Calculated properties

compound & space group & functional & remark & Seebeck coefficient α (undoped, direction of maximum σ, T = 300 K) [uV/K] & Seebeck coefficient α (undoped, direction of maximum σ, T = 600 K) [uV/K] & Seebeck coefficient α (undoped, direction of maximum σ, T = 900 K) [uV/K] & S (undoped, second-best conducting axis, 300 K) [uV/K] & S (undoped, second-best conducting axis, 600 K) [uV/K] & S (undoped, second-best conducting axis, 900 K) [uV/K] \\
\hline
NbSb2 & C2/m & r2SCAN + SOC & The undoped crystal's own electrons and holes change the coefficient by 10 μV/K or more up to 10²⁰ per cm³ at 300 K, up to 10²¹ at 600 K and up to 10²¹ at 900 K, and the second set's often at heavier doping and lower temperature too. Those values, of which some even have their sign reversed, hang on the overlap, and on giving electrons and holes the same relaxation time. HSE06 gives these bands no gap & -16 & -45 & -53 & -1 & -10 & -11 \\